DFT results

NASICON-type NaSn<sub>2</sub>(PO<sub>4</sub>)<sub>3</sub> (#148) by r²SCAN+SOC → SOC-induced valence-band spin splitting 0.00 meV, valence-band spin-splitting strength α<sub>v</sub> 0.00 eV Å, spin-orbit-induced spin splitting in the conduction band 0.00 meV, conduction-band spin-splitting coefficient α 0.00 eV Å
C<sub>24</sub>H<sub>30</sub>N<sub>4</sub>O<sub>6</sub>P<sub>2</sub> (#2) by r²SCAN+SOC → SOC-induced valence-band spin splitting 0.00 meV, valence-band spin-splitting strength α<sub>v</sub> 0.00 eV Å, spin-orbit-induced spin splitting in the conduction band 0.00 meV, conduction-band spin-splitting coefficient α 0.00 eV Å
RbGaMo<sub>2</sub>O<sub>8</sub> (#164) by r²SCAN+SOC → SOC-induced valence-band spin splitting 0.00 meV, valence-band spin-splitting strength α<sub>v</sub> 0.00 eV Å, spin-orbit-induced spin splitting in the conduction band 0.00 meV, conduction-band spin-splitting coefficient α 0.00 eV Å
K<sub>2</sub>TlCd<sub>2</sub>F<sub>7</sub> (#139) by r²SCAN+SOC → SOC-induced valence-band spin splitting 0.00 meV, valence-band spin-splitting strength α<sub>v</sub> 0.00 eV Å, spin-orbit-induced spin splitting in the conduction band 0.00 meV, conduction-band spin-splitting coefficient α 0.00 eV Å
TlPb<sub>2</sub>InCl<sub>8</sub> (#10) by r²SCAN+SOC → SOC-induced valence-band spin splitting 0.00 meV, valence-band spin-splitting strength α<sub>v</sub> 0.00 eV Å, spin-orbit-induced spin splitting in the conduction band 0.00 meV, conduction-band spin-splitting coefficient α 0.00 eV Å
C4H16I4N2O2Pb (P21/c) by r²SCAN+SOC → SOC-induced valence-band spin splitting 0.00 meV, valence-band spin-splitting strength α<sub>v</sub> 0.00 eV Å, spin-orbit-induced spin splitting in the conduction band 0.00 meV, conduction-band spin-splitting coefficient α 0.00 eV Å
Ca<sub>2</sub>La<sub>2</sub>MgTi<sub>3</sub>O<sub>12</sub> (#14) by r²SCAN+SOC → SOC-induced valence-band spin splitting 0.00 meV, valence-band spin-splitting strength α<sub>v</sub> 0.00 eV Å, spin-orbit-induced spin splitting in the conduction band 0.00 meV, conduction-band spin-splitting coefficient α 0.00 eV Å
CsScSiS<sub>4</sub> (#11) by r²SCAN+SOC → SOC-induced valence-band spin splitting 0.00 meV, valence-band spin-splitting strength α<sub>v</sub> 0.00 eV Å, spin-orbit-induced spin splitting in the conduction band 0.00 meV, conduction-band spin-splitting coefficient α 0.00 eV Å
Cs<sub>3</sub>Sn<sub>2</sub>I<sub>2</sub>Cl<sub>5</sub> (#139) by r²SCAN+SOC → SOC-induced valence-band spin splitting 0.00 meV, valence-band spin-splitting strength α<sub>v</sub> 0.00 eV Å, spin-orbit-induced spin splitting in the conduction band 0.00 meV, conduction-band spin-splitting coefficient α 0.00 eV Å
C<sub>12</sub>H<sub>11</sub>NO<sub>2</sub>S (#2) by r²SCAN+SOC → SOC-induced valence-band spin splitting 0.00 meV, valence-band spin-splitting strength α<sub>v</sub> 0.00 eV Å, spin-orbit-induced spin splitting in the conduction band 0.00 meV, conduction-band spin-splitting coefficient α 0.00 eV Å
AgPS<sub>4</sub> (#2) by r²SCAN+SOC → SOC-induced valence-band spin splitting 0.00 meV, valence-band spin-splitting strength α<sub>v</sub> 0.00 eV Å, spin-orbit-induced spin splitting in the conduction band 0.00 meV, conduction-band spin-splitting coefficient α 0.00 eV Å
AgReO2F4 (P-421m) by r²SCAN+SOC → SOC-induced valence-band spin splitting 9 meV, valence-band spin-splitting strength α<sub>v</sub> 0.09 eV Å, spin-orbit-induced spin splitting in the conduction band 42 meV
KZnSeF (P63mc) by r²SCAN+SOC → SOC-induced valence-band spin splitting 0.00 meV, spin-orbit-induced spin splitting in the conduction band 0.00 meV, conduction-band spin-splitting coefficient α 0.12 eV Å
C<sub>12</sub>H<sub>12</sub>CrO<sub>6</sub> (#161) by r²SCAN+SOC → SOC-induced valence-band spin splitting 0.00 meV, spin-orbit-induced spin splitting in the conduction band 0.00 meV
Na3Tl2AcO6 (C2/m) by r²SCAN+SOC → SOC-induced valence-band spin splitting 0.00 meV, valence-band spin-splitting strength α<sub>v</sub> 0.00 eV Å, spin-orbit-induced spin splitting in the conduction band 0.00 meV, conduction-band spin-splitting coefficient α 0.00 eV Å
C<sub>11</sub>H<sub>17</sub>F<sub>3</sub>N<sub>2</sub>O<sub>2</sub> (#2) by r²SCAN+SOC → SOC-induced valence-band spin splitting 0.00 meV, valence-band spin-splitting strength α<sub>v</sub> 0.00 eV Å, spin-orbit-induced spin splitting in the conduction band 0.00 meV, conduction-band spin-splitting coefficient α 0.00 eV Å
V2O5 (Cc) by r²SCAN+SOC → SOC-induced valence-band spin splitting 0.00 meV, spin-orbit-induced spin splitting in the conduction band 0.00 meV
Hg<sub>5</sub>Re<sub>2</sub>O<sub>10</sub> (#14) by r²SCAN+SOC → SOC-induced valence-band spin splitting 0.00 meV, valence-band spin-splitting strength α<sub>v</sub> 0.00 eV Å, spin-orbit-induced spin splitting in the conduction band 0.00 meV, conduction-band spin-splitting coefficient α 0.00 eV Å
C<sub>16</sub>H<sub>16</sub>N<sub>2</sub>O<sub>4</sub>S (#4) by r²SCAN+SOC → SOC-induced valence-band spin splitting 0.00 meV, spin-orbit-induced spin splitting in the conduction band 0.00 meV
C<sub>5</sub>H<sub>9</sub>N<sub>9</sub> (#11) by r²SCAN+SOC → SOC-induced valence-band spin splitting 0.00 meV, valence-band spin-splitting strength α<sub>v</sub> 0.00 eV Å, spin-orbit-induced spin splitting in the conduction band 0.00 meV, conduction-band spin-splitting coefficient α 0.00 eV Å
Cs<sub>2</sub>TiO(P<sub>2</sub>O<sub>7</sub>) (#19) by r²SCAN+SOC → SOC-induced valence-band spin splitting 0.00 meV, spin-orbit-induced spin splitting in the conduction band 0.00 meV
C<sub>12</sub>H<sub>10</sub>Br<sub>3</sub>N<sub>3</sub>O<sub>2</sub> (#2) by r²SCAN+SOC → SOC-induced valence-band spin splitting 0.00 meV, valence-band spin-splitting strength α<sub>v</sub> 0.00 eV Å, spin-orbit-induced spin splitting in the conduction band 0.00 meV, conduction-band spin-splitting coefficient α 0.00 eV Å
C<sub>6</sub>H<sub>6</sub>AgBF<sub>4</sub>N<sub>4</sub> (#7) by r²SCAN+SOC → SOC-induced valence-band spin splitting 0.00 meV, spin-orbit-induced spin splitting in the conduction band 0.00 meV
Ba<sub>3</sub>Pb<sub>2</sub>MgO<sub>6</sub> (#164) by r²SCAN+SOC → SOC-induced valence-band spin splitting 0.00 meV, valence-band spin-splitting strength α<sub>v</sub> 0.00 eV Å, spin-orbit-induced spin splitting in the conduction band 0.00 meV, conduction-band spin-splitting coefficient α 0.00 eV Å
K2Ca2(SO4)3 (P213) by r²SCAN+SOC → SOC-induced valence-band spin splitting 2 meV, spin-orbit-induced spin splitting in the conduction band 0.00 meV
C2H6CuISe (P21/c) by r²SCAN+SOC → SOC-induced valence-band spin splitting 0.00 meV, valence-band spin-splitting strength α<sub>v</sub> 0.00 eV Å, spin-orbit-induced spin splitting in the conduction band 0.00 meV, conduction-band spin-splitting coefficient α 0.00 eV Å
C<sub>11</sub>H<sub>11</sub>ClFeSi (#9) by r²SCAN+SOC → SOC-induced valence-band spin splitting 19 meV, spin-orbit-induced spin splitting in the conduction band 13 meV, conduction-band spin-splitting coefficient α 0.07 eV Å
Ag<sub>2</sub>HgSiTe<sub>2</sub>Se<sub>2</sub> (#5) by r²SCAN+SOC → SOC-induced valence-band spin splitting 60 meV, valence-band spin-splitting strength α<sub>v</sub> 1.6 eV Å, spin-orbit-induced spin splitting in the conduction band 15 meV, conduction-band spin-splitting coefficient α 0.82 eV Å
C<sub>14</sub>H<sub>10</sub>Hg<sub>2</sub>S<sub>2</sub> (#2) by r²SCAN+SOC → SOC-induced valence-band spin splitting 0.00 meV, valence-band spin-splitting strength α<sub>v</sub> 0.00 eV Å, spin-orbit-induced spin splitting in the conduction band 0.00 meV, conduction-band spin-splitting coefficient α 0.00 eV Å
BaP3 (C2/m) by r²SCAN+SOC → SOC-induced valence-band spin splitting 0.00 meV, valence-band spin-splitting strength α<sub>v</sub> 0.00 eV Å, spin-orbit-induced spin splitting in the conduction band 0.00 meV, conduction-band spin-splitting coefficient α 0.00 eV Å
Sr<sub>3</sub>Ca<sub>2</sub>Bi<sub>4</sub> (#14) by r²SCAN+SOC → SOC-induced valence-band spin splitting 0.00 meV, valence-band spin-splitting strength α<sub>v</sub> 0.00 eV Å, spin-orbit-induced spin splitting in the conduction band 0.00 meV, conduction-band spin-splitting coefficient α 0.00 eV Å
orthorhombic Lu<sub>2</sub>W<sub>3</sub>O<sub>12</sub> by r²SCAN+SOC → SOC-induced valence-band spin splitting 0.00 meV, valence-band spin-splitting strength α<sub>v</sub> 0.00 eV Å, spin-orbit-induced spin splitting in the conduction band 0.00 meV, conduction-band spin-splitting coefficient α 0.00 eV Å